Compound  Symmetry  System  Method  Remark  Result  observed
monoclinic PtS2Se2Sn  C2/m, No. 12  +0.8% uniaxial strain along [001]  rVV10  -  calculated band gap 0.16 eV  -
rhombohedral InLaSe2  R3m, No. 160  -  r2SCAN  -  mean electron effective mass 1.06 electron masses  -
rhombohedral CdS4SeZn4  R3m, No. 160  -  r2SCAN  -  mean electron effective mass 0.17 electron masses  -
triclinic Br4ClGa2I  P1, No. 1  -  optB88-vdW  doubtful: it includes the strain energy of another functional's geometry  formation energy -1.01 eV per atom  -
Cs2CdGeCl6  Fm-3m  -  HSE06  -  calculated smallest direct gap 3.538 eV  -
tetragonal Ag2Ga2Y  I4/mmm, No. 139  -  PBEsol  -  formation energy -0.41 eV per atom  -
trigonal AlN2Y  P3m1, No. 156  -1.5% biaxial strain in the (10-10) plane  PBEsol  -  volume 13.9 Å³ per atom  -
orthorhombic S2Sc2Se  Immm, No. 71  +1% uniaxial strain along [001]  PBEsol  -  volume 22.1 Å³ per atom  -
orthorhombic Ga3MgZn2  Cmmm, No. 65  -  PET-OMat-S (machine-learned potential)  -  bulk modulus 52 GPa  -
YScGaN3  P3m1  -  PBEsol  -  volume 11.6 Å³ per atom  -
hexagonal NNb2  P63/mmc, No. 194  -  HSE12s+SOC  -  calculated band gap 0.00 eV  NNb2 (phase not stated): band gap 0 eV (a metal, no gap)
trigonal MoSe3TeV  P3m1, No. 156  -  r²SCAN+D3(BJ)  -  density 6.561 g/cm³; mean distance to the nearest neighbour 2.544 Å; lattice constant a 3.382 Å; lattice constant c 13.06 Å; mean distance from the V site to its 6 nearest neighbours 2.502 Å  -